## Pr₃InO (space group Pm3̄m, cubic)
r2SCAN+rVV10 results
formation energy: -1.58 eV per atom

## LiBe2GaSe4 (space group I-42m)
DD-r2SCANH with spin-orbit coupling results
excess of the least direct gap over the band gap by DD-r2SCANH: 0.25 eV

## Pb₆Te₅(131) surface (space group C2/m, monoclinic)
r2SCAN+rVV10 results
surface energy: 0.31 J/m²

## CeTh₂S₃ (space group P3̄m1, trigonal)
r²SCAN results
density: 8.19 g/cm³
energy above competing phases: 1 meV/atom
cohesive energy: 6.26 eV/atom
states at Fermi level: 0.64 per eV per atom

## Pd2PtAg (space group R-3m), spin-orbit: if heavy
the Boltzmann equation for a metal (r2SCAN, scaled by Ziman's formula, with PBEsol's spin-orbit correction) results
phonon-limited resistivity at 77 K by Ziman's formula in r2SCAN, with any correction for spin-orbit coupling: 2.47 μΩ cm

## Cd₂OSe (space group I4̄2d, tetragonal), carriers: holes
HSE06 without spin-orbit coupling, averaged at 300 K, over all directions results
mean hole mass in HSE06 without spin-orbit coupling: 1.23 mₑ

## AuI (space group P4₂/ncm, tetragonal)
r2SCAN+rVV10 results
formation energy: -0.03 eV per atom
expt.: formation enthalpy = 0 eV/atom (298 K)

## RbYP4O12 (space group C2/c)
r2SCAN+rVV10 results
density: 3.48 g/cm³
energy above competing phases: 8 meV/atom
cohesive energy: 5.68 eV/atom

## Ti2AlC MAX phase (space group P63/mmc)
r²SCAN results
density: 4.02 g/cm³
energy above competing phases: -12 meV/atom
states at Fermi level: 0.32 per eV per atom
expt.: density = 4.1 g/cm³ (211 MAX phase)

## Ti₆TaRh₅ (space group Immm, orthorhombic)
r²SCAN results
shear modulus: 65 GPa
Young's modulus: 175 GPa

## Ba₂CaGe₂N₂(301̄) surface (space group P2₁/m, monoclinic)
r²SCAN results
work function: 2.58 eV

## VOF₂ (space group I4cm, tetragonal)
PBE0 results
computed least direct gap: 4.89 eV
density: 3.22 g/cm³
energy above competing phases: 15 meV/atom
expt.: VOF2 (phase not stated): density = 3.396 g/cm³ (293 K, pycnometry)